Simulation summary

Compound; Symmetry; Functional; Result; experimental value
Ru5Pt; P-6m2; MACE-MPA-0 (machine-learned potential); E_form 0.0 eV/atom; -
HfSnS3Te; P3m1; rVV10; "near-Fermi-level density of states (DOS, window half-width ≈ 0.2 eV) 0.374 states/eV per atom; Voigt–Reuss–Hill shear modulus 13.34 GPa; Hill-averaged Young's modulus 35.33 GPa; C11 92.00 GPa; C12 32.80 GPa; C13 14.41 GPa"; -
ScGa3InN5; Imm2; GGA-PBEsol; electron effective mass 0.47 m_e; -
baddeleyite-type TiO2; -; QSGW; calculated band gap Eg 4.5 eV; TiO2 (anatase, I41/amd): band gap = 3.25 eV